{"formula": "MgMn2O4", "sg": "I41/a", "measured": "MgMn2O4 (phase not stated): saturation moment per atom = 0.029 μB (4.2 K, approximate)", "xc": "r²SCAN", "remark": "not the ground state", "total magnetic moment per atom [μB/atom]": 1.14}
{"formula": "intermetallic Co₃Ag", "sg": "Imm2", "case": "+3% shear strain between [001] and [010]", "xc": "GGA-PBEsol", "total magnetic moment per atom [μB/atom]": 1.22}
{"formula": "Er3TlC", "sg": "Pm-3m", "case": "on the lattice of Sc3TlC", "xc": "GGA-PBEsol", "total magnetic moment per atom [μB/atom]": 1.70}
{"formula": "intermetallic HfMn", "sg": "Pm-3m", "xc": "GGA-PBE", "total magnetic moment per atom [μB/atom]": 0.36}
{"formula": "hexagonal gadolinium(III) oxide", "sg": "P-3m1", "xc": "HSE06+D3(BJ)", "total magnetic moment per atom [μB/atom]": 2.80}
{"formula": "Ni6MnO8", "sg": "R-3m", "xc": "GGA-PBEsol", "total magnetic moment per atom [μB/atom]": 0.20}
{"formula": "MgCd2CuO4", "sg": "P3m1", "xc": "LDA", "total magnetic moment per atom [μB/atom]": 0.00}
{"formula": "intermetallic Co₄AgCu₃", "sg": "I4/mmm", "case": "+1.6% uniaxial strain along [001]", "xc": "optB86b-vdW", "total magnetic moment per atom [μB/atom]": 0.86}
{"formula": "MnSeTe", "sg": "P2₁/c", "xc": "GGA-PBE", "total magnetic moment per atom [μB/atom]": 0.32}
{"formula": "HfVSSe₃", "case": "isolated sheet", "xc": "r²SCAN", "total magnetic moment per atom [μB/atom]": 0.19}
{"formula": "sodium copper palladium fluoride Na₄CuPdF₈", "sg": "P-1", "case": "+2.4% biaxial strain in the (001) plane", "xc": "HSE", "total magnetic moment per atom [μB/atom]": 0.07}
{"formula": "chromium aluminum oxide CrAl₃O₆", "sg": "R3", "xc": "GGA-PBE", "total magnetic moment per atom [μB/atom]": 0.30}